SrMg2Pd3 [P6/mmm, #191] | r2SCAN meta-GGA | heat of formation: -0.61 eV per atom
Fe2OF3 [Imma, #74] | r2SCAN+U | heat of formation: -2.29 eV per atom
Cs3MgCd2Cl9 [P-3m1, #164] | r2SCAN+rVV10 | heat of formation: -2.02 eV per atom
RbPuO3(SeO3) [P1] | r2SCAN+U | heat of formation: -1.80 eV per atom
CeZnAsO [P4/nmm] | r2SCAN meta-GGA | heat of formation: -2.03 eV per atom
Sc6RuCu [I4/mmm] | r2SCAN meta-GGA | heat of formation: -0.21 eV per atom
SrAg6In2 [P4/mmm, #123] | r2SCAN meta-GGA | heat of formation: -0.15 eV per atom
Ba2SrLaS4 [P2/m, #10] | r2SCAN+rVV10 | heat of formation: -2.44 eV per atom
Rb2Ag2NpS4 [C2/m, #12] | r2SCAN+rVV10 | heat of formation: -1.25 eV per atom
CoPtGa2 [P4/mmm, #123] | r2SCAN meta-GGA | heat of formation: -0.35 eV per atom
Ni3OF5 [P21, #4] | r2SCAN+U | heat of formation: -2.00 eV per atom
KLiAl2Cl8 [R-3, #148] | r2SCAN+rVV10 | heat of formation: -2.02 eV per atom
Mg2NiSi [P63/mmc, #194] | r2SCAN meta-GGA | heat of formation: -0.28 eV per atom
Pm6BiO12 [R-3] | r2SCAN meta-GGA | heat of formation: -3.12 eV per atom
MgZr3Tc2 [P4/mmm, #123] | r2SCAN meta-GGA | heat of formation: -0.30 eV per atom
CsRbPaBr6 [P-31c, #163] | r2SCAN+rVV10 | heat of formation: -1.86 eV per atom
Hf2AlSi [Amm2, #38] | r2SCAN meta-GGA | heat of formation: -0.67 eV per atom
La4Pt3Cu [Pmm2] | r2SCAN meta-GGA | heat of formation: -1.00 eV per atom
V2P2O7 [C2/m, #12] | r2SCAN+U | heat of formation: -2.46 eV per atom
BaLaF6 [P-1, #2] | r2SCAN meta-GGA | heat of formation: -3.77 eV per atom
Mn3Ir [P21/m, #11] | r2SCAN meta-GGA | heat of formation: -0.35 eV per atom
RbKNa2Br4 [P2/m, #10] | r2SCAN+rVV10 | heat of formation: -1.87 eV per atom
IrAgZn2 [Fm-3m, #225] | r2SCAN meta-GGA | heat of formation: -0.13 eV per atom
TiCuAuGa [F-43m] | r2SCAN meta-GGA | heat of formation: -0.28 eV per atom
Ni2Pd4As3 [Amm2, #38] | r2SCAN meta-GGA | heat of formation: -0.32 eV per atom
Mg4PdAu5 [C2/m, #12] | r2SCAN meta-GGA | heat of formation: -0.55 eV per atom
RbTh2(PO4)3 [C2/c, #15] | r2SCAN meta-GGA | heat of formation: -3.14 eV per atom
TaMnNi6 [P4/mmm, #123] | r2SCAN meta-GGA | heat of formation: -0.26 eV per atom
NiPdGa [P4/nmm, #129] | r2SCAN meta-GGA | heat of formation: -0.44 eV per atom
Rb2ZnI4 [P21/m] | r2SCAN+rVV10 | heat of formation: -1.30 eV per atom
LaAg4Al [F-43m, #216] | r2SCAN meta-GGA | heat of formation: -0.18 eV per atom
Mn2HfSnO6 [R3, #146] | r2SCAN+U | heat of formation: -2.54 eV per atom